Computed values

At the revPBE level, ordered Mg$_{0.5}$Zn$_{0.5}$SiO$_{3}$ [R3] (in the MgZnGe$_{2}$O$_{6}$ lattice) shows a harmonic average of the effective mass of holes over crystal directions of 1.899 m_0.
At the DFT (PBE) level, NbTaO$_{5}$ [P2/m] (remark: doubtful) shows a harmonic average of the effective mass of holes over crystal directions of 2.101 m_0.
According to DFT (PBE), Zn4Sn2SiGeN8 [P1] (-3% biaxial strain in the (001) plane) has a harmonic average of the effective mass of holes over crystal directions of 0.460 m_0, an E$_{strained}$ − E$_{unstrained}$ of 21.43 meV per atom and a direction-averaged in-plane stress σ$_{ip}$ (positive for tension) of -9.056 GPa.
According to DFT (PBE), ordered Cd$_{0.5}$Zn$_{0.5}$Ga$_{2}$O$_{4}$ [F-43m] (remark: doubtful) has a harmonic average of the effective mass of holes over crystal directions of 1.950 m_0.
At the DFT (PBEsol) level, Na$_{2}$GeO$_{3}$ (sodium germanate) [Cmc2$_{1}$] (biaxially strained by +3% in the (001) plane, cell otherwise fixed) shows a harmonic average of the effective mass of holes over crystal directions of 3.388 m_0, an E$_{strained}$ − E$_{unstrained}$ of 10.27 meV per atom and a direction-averaged in-plane stress σ$_{ip}$ (positive for tension) of 3.667 GPa.
At the DFT (PBEsol) level, Ca4NSbBr2 [I-4m2] (remark: doubtful) shows a harmonic average of the effective mass of holes over crystal directions of 0.867 m_0.
According to RPBE, AlAs (aluminum arsenide) (biaxially strained by +1.6% in the (110) plane, cell otherwise fixed) has a harmonic average of the effective mass of holes over crystal directions of 0.204 m_0, an E$_{strained}$ − E$_{unstrained}$ of 6.306 meV per atom and a direction-averaged in-plane stress σ$_{ip}$ (positive for tension) of 2.345 GPa.
According to DFT (LDA), ordered Al$_{0.75}$In$_{0.25}$N [I4/mmm] (in the Sc$_{3}$InN$_{4}$ lattice) has a harmonic average of the effective mass of holes over crystal directions of 0.508 m_0.
At the SCAN level, AlBNAs [P-6m2] (biaxially strained by +1% in the (0001) plane, cell otherwise fixed) shows a harmonic average of the effective mass of holes over crystal directions of 1.018 m_0.
According to AM05, Na$_{2}$PNO$_{6}$ [Pm] (remark: doubtful) has a harmonic average of the effective mass of holes over crystal directions of 7.569 m_0.
According to DFT (PBE), Cs$_{2}$Se$_{3}$ [Cmc2$_{1}$] has a harmonic average of the effective mass of holes over crystal directions of 2.538 m_0.
According to DFT (PBEsol), ScZnInO4 [R3m] has a harmonic average of the effective mass of holes over crystal directions of 1.922 m_0, a shear modulus (VRH average) of 53.52 GPa, a VRH Young's modulus of 144.1 GPa, an elastic stiffness coefficient c$_{11}$ of 248.4 GPa and an elastic stiffness coefficient c$_{12}$ of 155.6 GPa.
At the DFT (r2SCAN) level, KBiHf2O6 [Pmm2] (remark: doubtful) shows a harmonic average of the effective mass of holes over crystal directions of 1.712 m_0.
At the DFT (r2SCAN) level, BaSrZr2O6 [P4/mmm] (at 4.5 GPa) (remark: doubtful) shows a harmonic average of the effective mass of holes over crystal directions of 1.253 m_0.
According to DFT (PBEsol), MnN$_{2}$O$_{6}$ [Pa-3] (-1% [111] uniaxial strain) has a harmonic average of the effective mass of holes over crystal directions of 3.637 m_0, a largest on-site spin moment of 4.488 Bohr magnetons, an E$_{strained}$ − E$_{unstrained}$ of 0.276 meV per atom and a σ$_{uniaxial}$ (tensile > 0) of -0.415 GPa.
According to PBE+D3(BJ), InBPSb [R3m] has a harmonic average of the effective mass of holes over crystal directions of 0.131 m_0.